First-principles data

At the SCAN+rVV10 level, Al3As2Sb (space group Imm2, no. 44) shows a formation energy of -0.4 eV per atom.

According to r²SCAN+SOC, Lu4SnN2S (space group P-6m2) has a formation energy of -1.7 eV per atom.

At the HSE06 hybrid DFT level, PdGeTe (space group Pmn2_1, no. 31) shows a cell volume per atom of 22 Å³/atom.

According to DFT (PBEsol), BeZnTe2 (space group P3m1, no. 156) has a Debye temperature Θ_D from the average sound velocity of 265.4 K.

According to DFT (PBEsol), cadmium chloride (CdCl2) (space group I-42d, no. 122) has a calculated band gap of 3.2 eV. As measured, CdCl2 (phase not stated) has a band gap of 6.7 eV (35 K, approximate, onset of interband transition above exciton peak, reflectance).

According to PET-OMat-S (machine-learned potential), Sr3STe2 (space group I4/mmm) has a Voigt–Reuss–Hill shear modulus of 22.70 GPa, a Young's modulus E in the Hill approximation of 56.10 GPa, a stiffness matrix element C11 of 63.93 GPa, a stiffness matrix element C12 of 28.54 GPa, a stiffness matrix element C13 of 12.85 GPa and a stiffness matrix element C33 of 82.50 GPa.

According to r2SCAN meta-GGA, CsSnSbBr6 (space group P312, no. 149) has a cell volume per atom of 44 Å³/atom.

According to HSE06 hybrid DFT, CdAl4As4S (space group R3m, no. 160) has a calculated band gap of 2.3 eV.